Simulation summary

The (010) surface plane of orthorhombic tungsten niobium oxide (WNbO4) in Cmmm, no. 65 (10.6 Å thin film) was studied in optB88-vdW, where its average DOS within approximately ±0.2 eV of the Fermi level equals 0.456 states/eV per atom.
Within DFT (LDA), the (110) surface plane of aluminum arsenide (AlAs) (14.2 Å thin film) is found to have a theoretical minimum vertical band gap of 1.369 eV. As measured, bulk AlAs (zincblende, F-43m) has a smallest direct gap of 3.03 eV (300 K, excitonic gap, photoluminescence).
Within PBE+D4, the (100) surface plane of orthorhombic Zn3S2Se in Imm2, no. 44 (7.7 Å thin film) is found to have an electron affinity (EA) of 3.58 eV.
The (010) surface plane of orthorhombic Cd2HgSTe2 in Imm2, no. 44 (4.5 Å thin film) was studied in HSE06@PBE, where its theoretical minimum vertical band gap equals 1.874 eV.
The (010) surface of ZrTi3N4 in C2/m (4.6 Å film) was studied in DFT-PBEsol, where its E_surf equals 3.03 J m-2.
Sn3PbSi4C5Ge3 in Pm was studied in DFT-PBEsol, where its enthalpy of formation equals 0.52 eV/atom.
A slab model of the (010) surface of iron nickel boride (FeNiB) (~8 Å thick ({100} of the parent tetragonal lattice), outermost Fe replaced by Pd) was studied in DFT-PBE, where its work function φ equals 4.43 eV.
rhombohedral sodium tantalum nitride (NaTaN2) in R-3m, no. 166 was studied in DFT-PBEsol, where its atomic volume equals 11.8 Å³/atom.
The (100) surface of Li2BaGa2 in I4/mmm (4.9 Å film) was studied in DFT-PBEsol, where its average DOS within approximately ±0.2 eV of the Fermi level equals 0.589 states/eV per atom.
Within DFT (LDA), monoclinic CdZnCl2Br2 in Cm, no. 8 (remark: without LO-TO splitting) is found to have an ω_max(Γ) of 239 cm-1.
Within DFT-PBEsol, the (110) surface plane of tetragonal Pt-Ni-Cu-Al compound PtNiCuAl3 in P4mm, no. 99 (8.4 Å thin film) is found to have an average DOS within approximately ±0.2 eV of the Fermi level of 0.343 states/eV per atom.
In replacing Sn (InSn) (next to 1 Ge and 3 Si) in monoclinic ordered Si0.5Ge0.25Sn0.25 in Pm, no. 6 (biaxially strained by +1.5% in the (010) plane ({11-20} in parent hexagonal indices), 1 out of 8 replaced) was studied in DFT-PBE, where its cell parameter a equals 7.239 Å, its unit-cell parameter b equals 4.075 Å, its cell parameter along the c axis equals 7.274 Å, its average distance from the dopant site to its 4 nearest neighbors equals 2.600 Å and its relative variation of the volume per atom equals -0.324 %.
CoSe in P63/mmc was studied in DFT-PBE, where its average DOS within approximately ±0.4 eV of the Fermi level equals 0.910 states/eV per atom.
Within DFT-PBE, Al replacing Ge (AlGe) in orthorhombic RuGeS in Pmn21, no. 31 (1-in-8 replacement) is found to have a cell parameter a of 2.972 Å, a unit-cell parameter b of 5.377 Å, a cell parameter along the c axis of 6.080 Å, an average distance from the dopant site to its 4 nearest neighbors of 2.524 Å and a relative variation of the volume per atom of 0.173 %.
Within DFT (LDA), the (100) surface plane of tetragonal Pt-Ni compound PtNi2 in I4/mmm, no. 139 (5.3 Å thin film) is found to have an E_surf of 2.55 J m-2.
Within DFT (LDA), the (010) surface plane of marcasite-type OsP2 (11.8 Å thin film) is found to have an ionisation energy of 5.58 eV.
tetragonal barium strontium tin oxide (Ba3SrSn4O12) in P-42m, no. 111 was studied in MACE-MPA-0 (machine-learned potential), where its enthalpy of formation equals -2.33 eV/atom.
rhombohedral Mg-Sn-Bi compound MgSnBi2 in R3m, no. 160 was studied in DFT-PBE, where its cell parameter a equals 4.843 Å and its cell parameter along the c axis equals 22.65 Å.
The (11-20) surface of MgBe3O4 in P3m1 (4.3 Å film) was studied in HSE06@PBE, where its ionisation energy equals 7.27 eV.
Cl replacing Se (ClSe) in a sheet of MoSSe (8.33% Cl doping) was studied in DFT-r2SCAN (remark: doubtful: a missing or small moment may come from starting with too little spin, or none), where its average distance from the dopant site to its 3 nearest neighbors equals 2.494 Å.
The (0001) surface plane of Na3As-type Rb3As in P63/mmc, no. 194 (21.8 Å thin film) was studied in DFT (LDA) (remark: doubtful: it includes the strain energy of another functional's geometry), where its E_surf equals 0.25 J m-2.
As substituting for Ge (next to 1 Ge and 3 Si) in SiGe in Cm (1 in 18) was studied in GFN1-xTB (tight binding), where its theoretical largest Eg near the Fermi energy equals 0.369 eV and its theoretical energy gap between occupied and unoccupied states equals 0.000 eV. Measurements on Si0.5Ge0.5 (alloy, amorphous) find an optical gap of 1.45 eV (film, hydrogenated a-Si,Ge:H, about 50 at.% Ge, glow discharge, Tauc plot).
The (110) surface plane of δ-TiH2 (6.2 Å thin film) was studied in DFT-PBEsol, where its E_surf equals 1.92 J m-2.
The (100) surface plane of B27 TiSi (6.5 Å thin film) was studied in vdW-DF-C09, where its work function φ equals 2.84 eV.